With r²SCAN, we obtain for cubic ZnAlCr4S8 (No. 216) (at 300 K) a third- to second-order force ratio F_3/F_2 in percent at classical thermal displacements of 18, a 100 × τ_4ph⁻¹/τ_total⁻¹ for heat-carrying modes of 4 and a percentage contribution of tunneling to thermal conductivity of 2. With r²SCAN, we obtain for monoclinic CaAlSiN3 (CASN) (No. 4) (at 300 K) a phonon frequency below which 50% of the heat is carried of 77 cm^-1 and a phonon frequency below which 90% of the heat is carried of 303 cm^-1.